Simulation summary

An N atom (in C8H25HfN4; bonded to 2 C and Hf; one of 2 alike) of reacted Hf(NMe2)4 (turned into C8H25HfN4 (with H from the slab, on In and O)) on bixbyite-phase In2O3(111) after hydroxylation, with 3.4 OH/nm² in bridging positions (θ = 0.56 nm⁻²) was studied in r2SCAN+rVV10 (remark: other products may be lower), where its bond length N-C equals 1.45 Å, its bond length N-Hf equals 2.11 Å and its height above the adsorbate-free surface's top heavy atom equals 3.1 Å.
an Ge atom dissolved interstitially in amorphous Ni50Ta50 (relaxed from the largest voids, site-averaged) was studied in DFT-r2SCAN (remark: this method missed its lab check; a learned potential made the glass; single hops understate the barrier to diffusion), where its barrier of the easiest single hop equals 1.25 eV.
gaseous WSF4 (name: tetrafluorosulfidotungsten) was studied in G0W0@ωB97X-D3(BJ)//ωB97X-D3(BJ) (remark: not checked against measurements), where its binding energy of occupied level 7 (counted from the highest, with levels of like energy grouped) equals 17.1 eV, its binding energy of occupied level 8 (counted from the highest, with levels of like energy grouped) equals 17.8 eV, its binding energy of occupied level 9 (counted from the highest, with levels of like energy grouped) equals 17.8 eV, its binding energy of occupied level 10 (counted from the highest, with levels of like energy grouped) equals 18.3 eV, its binding energy of occupied level 11 (counted from the highest, with levels of like energy grouped) equals 22.3 eV and its binding energy of occupied level 12 (counted from the highest, with levels of like energy grouped) equals 36.8 eV.
An O atom (bonded to 3 In and 1 Ga; 2.79 Å from the defect) at an O vacancy with one H 2.6 Å away (charge -1; as H on metal; the missing O was bonded to 3 In; the metals nearest to the vacant site are In at 1.9 Å, In at 2.2 Å, In at 2.3 Å, In at 2.9 Å and Zn at 3.2 Å) in amorphous In-Ga-Zn oxide (In:Ga:Zn = 10:1:1) was studied in HSE06 on r2SCAN geometries (remark: such values missed their lab check; a learned potential made the glass; it may ionize in a larger cell; metals trap two of the electrons, and in HSE06 such forms are almost never as stable as charge +1), where its quadrupole coupling C_Q of ¹⁷O equals 2.56 MHz.